r2SCAN gives AlNaTe₂ (I4/mcm) a ΔHf of -0.83 eV per atom.